Computed values

neodymium silver silicide Nd3Ag4Si4 (Immm, No. 71), (121) slab by DFT-r2SCAN → adsorption energy of H by r2SCAN -0.55 eV